Simulation summary

At the r2SCAN+rVV10 level, the band of the Hf-O stretch of O bonded to C and Hf (mixed with the O-C stretch of CH3 bonded to O; one mode per cell) at the reacting site after the step O-H* + O-Hf(OMe)3* → (O)2Hf(OMe)2* + MeOH (earlier: Hf(OMe)4 monomer binds at O-H and loses OMe as MeOH) on amorphous SiO2 with a surface OH density of 4.1 nm⁻² (slab model with a cell area of 1.5 nm²) (remark: such values missed their lab check in r2SCAN+rVV10; one small patch, and a learned potential made the glass; the product may have lower forms) shows a harmonic wavenumber of 536 1/cm and a harmonic freq. (deuterated, H → D) of 509 1/cm.